Formula; Space group; Case; Method; Remark; Result
VCo2; Immm; -; PET-OMat-S (machine-learned potential); without LO-TO splitting; highest Γ-point phonon frequency 249 1/cm
MoWO₆; Cmm2; -; DFT (r2SCAN); -; cell volume per atom 14 Å^3/atom
Co₄Al₃Si; P4/mmm; -; DFT (r2SCAN); -; bulk modulus 201 GPa
Sc₂In₂GaN₅; R-3m; -; DFT (r2SCAN); -; formation energy per atom -0.8 eV atom⁻¹
Hg₅Se₂Te₃; R3m; -0.75% strain applied along the [1-100] axis; DFT (r2SCAN); -; computed E_gap 0.0 eV
MgHgBeS3; Imm2; -; DFT (r2SCAN); -; cell volume per atom 21 Å^3/atom
PtRuCuAl; P42/mmc; -; HISS; -; "D(E) averaged from about 0.2 eV below to about 0.2 eV above E_F 0.214 states/eV per atom; spin polarization near the Fermi level -52.48 %; maximum atom-resolved spin moment 1.325 μB"
Ag₂AlBSe₄; I-4; -; DFT-PBEsol; -; cell volume per atom 21 Å^3/atom
Ag₃HF₂; P-3m1; -; PET-MAD-S 1.6 (machine-learned potential); -; "elastic stiffness constant C44 7.23 GPa; Voigt-Reuss-Hill Poisson ratio ν_VRH 0.451; isotropic aggregate V_P 3.365 km s⁻¹; transverse acoustic velocity v_T in polycrystalline form 1.009 km s⁻¹; Debye temperature from elastic wave velocities 146.5 K"
K₂CdSnCl₆; R-3; -; DFT (r2SCAN); -; formation energy per atom -1.7 eV atom⁻¹
R-Nb2O5; C2/m; +5.4% shear strain between [010] and [001]; DFT-PBEsol; -; "strain energy per atom 6.491 meV per atom; τ 2.767 GPa"
CsRb₃K₂Tl₂Te₄; Pm; -; DFT-PBEsol; without LO-TO splitting; highest Γ-point phonon frequency 120 1/cm